Simulation summary

Compound, Space group, Case, Theory, Remark, Result
CuZnRhO4, "Imma, orthorhombic", -, DFT-PBEsol, -, density of states within about 0.4 eV of the Fermi level 0.608 states/eV per atom
Sc2Pt3CuSi4, "P-4m2, tetragonal", "Co(Pt) defect (12-fold site), 1 in 12", DFT-HSE06, -, substitution energy 1.9 eV
YCu3Ga2, "Cmmm, orthorhombic", "Ag(Cu) defect (8-fold site), 1 in 18", OFR2, doubtful: it includes the strain energy of another functional's geometry, substitution energy 0.5 eV
TiPtO4, "I4_1md, tetragonal", -, DFT-r2SCAN, -, hole mass (harmonic mean over directions) 1.444 m_e
Ru4IrNiAl6, "P4mm, tetragonal", "v(Al)⁰ defect (site 1 of 6), 48-atom cell, from the pure elements", MACE-MPA-0 (machine-learned potential), -, defect formation energy 3.9 eV
Pd10CdGaAs2, "Pmmm, orthorhombic", -, DFT (LDA), "doubtful: the average over energy may be far from the value at the Fermi level itself, and can even change the other way", density of states within about 0.4 eV of the Fermi level 0.325 states/eV per atom
MgPd6Ag5, "Cmmm, orthorhombic", -, MS0, -, density of states within about 0.4 eV of the Fermi level 0.501 states/eV per atom
AuAgGe4P4, "P2/c, monoclinic", -, DFT (LDA), -, density of states within about 0.4 eV of the Fermi level 0.326 states/eV per atom